Simulation summary

## PrMoO4Br (C2/m)
HSE06 results
density: 4.62 g/cm³
energy above competing phases: -17 meV/atom

## zinc antimonite (P42/mbc)
r2SCAN+U, scaled to measurement results
energy of Mn²⁺'s emission from r2SCAN+U: 1.66 eV

## half-Heusler ScPtSb
r2SCAN+rVV10 results
net magnetic moment: 0.00 μB/atom

## Ag2In2SiSe6 (Cc)
r2SCAN+rVV10 results
formation energy: -0.52 eV/atom

## Er2Co3Si5 (C2/c)
r²SCAN results
elongation of the equilibrium shape: 1.15
flatness of the equilibrium shape: 1.05
share of the equilibrium shape on its main form of face: 20 %
mean surface energy of the equilibrium shape: 1.75 J/m²
formation energy of a 5 nm particle: -0.528 eV per atom
sphericity of the equilibrium shape: 0.94

## LaAg2Bi2 (Cmcm)
r²SCAN results
shear modulus: 27 GPa
Young's modulus: 70 GPa

## TaVO4 (I41md)
r2SCAN+U results
formation energy: -2.96 eV/atom

## strontium tungsten oxide (P21/c)
DD-RSH-CAM with spin-orbit coupling results
calculated excess of the least direct gap over the band gap by DD-RSH-CAM: 0.07 eV

## Rb(O2)3 (C2/c)
r²SCAN results
density: 2.77 g/cm³
energy above competing phases: -12 meV/atom
cohesive energy: 2.94 eV/atom

## SrAg8Al4 (I4/mmm), (100) surface
r²SCAN results
remark: on the SrAg4 side of (100), next to Ag and Sr
energy of H2's fragments side by side in r2SCAN: -0.56 eV

## BaErAgSe3 (Cmcm)
r2SCAN+rVV10 results
volume: 26.3 Å³/atom

## AlSiS (R-3m), element: Si
r2SCAN-L results
change of ²⁹Si's mean shielding with volume: -2.02 ppm per %
largest span of ²⁹Si's shielding: 44 ppm